Crystal, Method, Remark, Defect formation energy at the boundary minus that of the same defect in bulk NiAl [eV]
diffusion of the pair of substitutional Cu and a vacancy on Ni sites along the Σ5 (310)[001] symmetric tilt grain boundary in CsCl-type NiAl, RPBE, not checked against measurements, -0.47